Within PBEsol, silver subfluoride (Ag2F) (space group P-3m1) (+2% uniaxial deformation along [1-100]) is found to have a computed Eg of 0.0 eV. In experiments on unstrained Ag2F (hexagonal, P-3m1), the band gap is 0 eV (a metal, no gap).